Simulation summary

We ran evGW@r2SCAN on a neutral Al antisite on the In site (site 1 of 3) in In3Ga4AlAs8 (Amm2) (supercell of 32 atoms) and found that its calculated widest band gap in the vicinity of the Fermi level is 1.125 eV and its calculated E_LUMO − E_HOMO is 1.125 eV.

When a film, in (10-11) orientation, of Zr3O2 (thickness: approx. 12 Å) is calculated with r²SCAN, the WF is 2.91 eV.

When Ba2TiSnO6 (Fm-3m) is calculated with vdW-DF3-opt1, the cell volume per atom is 13.4 Å³ per atom.

We ran mBEEF on the (110) surface of WAl (Fd-3m) (8.8 Å slab) and found that its surface formation energy is 2.32 J/m².

When Y substituting for In in Bi2Te3-type indium sesquitelluride (R-3m) (1 out of 14) is calculated with r2SCAN+rVV10, the a is 4.267 Å and the average distance from the dopant site to its 6 nearest neighbors is 3.111 Å.

When Ti substituting for Nb in Nb3Sb2Te5 (I-43m) (1 in 12) is calculated with r2SCAN+D3(BJ)-ATM, the calculated widest band gap in the vicinity of the Fermi level is 0.955 eV and the calculated E_LUMO − E_HOMO is 0.000 eV.

When Ta substituting for Cu in stannite Cu2HgGeS4 (I-42m) (1 in 8) is calculated with HISS, the calculated widest band gap in the vicinity of the Fermi level is 1.078 eV and the calculated E_LUMO − E_HOMO is 1.078 eV. Experimentally, undoped Cu2HgGeS4 (high-temperature orthorhombic, Pmn21) has a band gap of 1.6 eV.

When the (100) surface of InAl4Sb5 (I-4m2) (6.6 Å slab) is calculated with HISS+SOC (remark: doubtful: it includes the strain energy of another functional's geometry), the surface formation energy is 0.68 J/m².

We ran GGA-PBEsol on Sr substituting for Mg in NiAs-type MgTe (P63/mmc) (1 in 24) and found that its calculated widest band gap in the vicinity of the Fermi level is 0.940 eV and its calculated E_LUMO − E_HOMO is 0.940 eV. In experiments on undoped MgTe (phase not stated), the band gap is 3.5 eV (approximate value).

We ran r²SCAN on Ag substituting for Be in wurtzite beryllium monoxide (P63mc) (1 out of 18) and found that its a is 2.739 Å, its lattice parameter c is 4.489 Å, its average distance from the dopant site to its 4 nearest neighbors is 2.061 Å and its change in average atomic volume is 6.035 %.

We ran PET-MAD-S 1.6 (machine-learned potential) on Y4GaScN6 (C2/m) and found that its ΔEf is -1.64 eV/atom.

We ran HSE on Rh5CoAl4 (P4/mmm) (remark: doubtful: it includes the strain energy of another functional's geometry) and found that its ΔEf is -1.15 eV/atom.